DFT results

[DFT (r2SCAN)] Li6HgSi3Te2S8 in C2: formation enthalpy = -1.01 eV per atom
[r2SCAN+U] Cs2CuV2O8 in No. 4: density ρ = 3.76 g/cm^3, E_hull (compound itself excluded from the hull) = 132 meV per atom
[DFT (r2SCAN)] Ni3CuAl4 in No. 229: G = 80 GPa, elastic modulus (E) = 207 GPa
[r2SCAN+rVV10] Mg8In11Sn8As27 in No. 119: mean atomic volume = 27.7 Å3/atom
[hybrid DFT (HSE06)] Na3AgAl4O8 in No. 81: computed E_gap = 3.84 eV
[DFT (r2SCAN)] Ho2InGe2 in P4/mbm, (100) surface, another cut: E_surf = 0.85 J m⁻²
[DFT (r2SCAN)] ErNiGe3 in No. 65: density ρ = 8.41 g/cm^3, E_hull (compound itself excluded from the hull) = -9 meV per atom, DOS at the Fermi level = 0.25 per eV per atom
[DFT (r2SCAN)] B10O9N4 in No. 189: optical dielectric constant calculated with r2SCAN = 2.48
[DFT (PBEsol)] NbMo2O3 in No. 123, (110) surface: E_surf = 2.41 J m⁻²
[DFT (r2SCAN)] Ru9Rh6PdAu8 in No. 189: G = 67 GPa, elastic modulus (E) = 182 GPa
[DFT (r2SCAN)] FeGa4 in No. 229, (211) surface: E_surf = 1.10 J m⁻²
[r2SCAN+U] Ba8Cu4(NO4)(AsO4)7 in No. 6: magnetic moment = 0.00 μ_B/atom
[r2SCAN+rVV10] CoTe in P4/nmm: mean atomic volume = 22.0 Å3/atom
[DFT (PBEsol)] Ba2Sc2O5 in P4/mmm: density ρ = 5.35 g/cm^3, E_hull (compound itself excluded from the hull) = 47 meV per atom
[DFT (r2SCAN)] Ta3NbSi2 in No. 42, (130) surface: work function φ = 4.27 eV
[DFT (r2SCAN)] Ba9W7O27 in No. 166: magnetic moment = 0.00 μ_B/atom